[DFT-r2SCAN] Σ33 (714)[11-2] symmetric tilt grain boundary in fcc Cu: shortest Cu-Cu contact = 2.24 Å